Computed values

Task: estimate the GGA-PBEsol result for the (10-11) surface of ZrTa2N2 in P63/mmc.
Answer: WF 3.73 eV

Task: estimate the r²SCAN result for Be6In5Al7Si6N24 in P1.
Answer: G 124 GPa and Young's modulus (Y) 309 GPa

Task: estimate the r²SCAN result for KSrV2O5F in P4/mmm.
Answer: G 105 GPa and Young's modulus (Y) 259 GPa

Task: estimate the r2SCAN+U+rVV10 result for Cu3SnO4 in C2/m, #12.
Answer: bulk elastic modulus 114 GPa

Task: estimate the HSE06 result for Cs6MgGe8 in Fmm2, #42.
Answer: calculated energy gap 1.86 eV

Q: What does r2SCAN+rVV10 give for Ag3SbO3 in C2/m?
A: The density is 7.79 g/cm^3, the energy above the lowest-energy combination of other phases is 21 meV atom⁻¹, the cohesive energy Ec is 3.81 eV per atom and the density of states at the Fermi level is 0.08 per eV per atom.

Q: What does r2SCAN+rVV10 give for Ag2CoGe2Te5 in P21?
A: The density is 6.91 g/cm^3, the energy above the lowest-energy combination of other phases is 124 meV atom⁻¹, the cohesive energy Ec is 3.18 eV per atom and the density of states at the Fermi level is 0.14 per eV per atom.

Q: What does r²SCAN give for orthorhombic perovskite SrTcO3 in Pnma, #62?
A: The density is 6.27 g/cm^3, the energy above the lowest-energy combination of other phases is -61 meV atom⁻¹ and the cohesive energy Ec is 5.74 eV per atom.